CCCHCO* → CCHCC* + O* on Ir(100)
functional: rev-vdW-DF2
C-O bond length in the transition state (breaking bond): 2.01 Å
imaginary frequency of the transition state (magnitude, rigid slab): 385 cm⁻¹
net charge on the adsorbate at the saddle point (Bader partitioning): -1.31 e
zero-point vibrational energy correction to the forward reaction barrier: -0.05 eV